{"compound": "Mo(110) with 3.6 Cl/nm² on the terrace", "system": "etch step *MoOCl2 + *Cl → MoOCl3(g) (the Mo is an adatom, and takes Cl from the terrace), 1.12 nm² cell", "method": "rev-vdW-DF2//r2SCAN+rVV10", "remark": "not checked against measurements; the product is barely a minimum", "surface reaction energy before product desorption [eV]": 0.74}
{"compound": "reaction Ru(EtCp)* → Ru(cyclo[C(CHCH3)CHCHCHCH])* + H* on Ru(10-11)", "method": "RPBE//rev-vdW-DF2", "remark": "this method puts whole depositions too far uphill", "energy change of the surface reaction, each species adsorbed on its own [eV]": 0.15}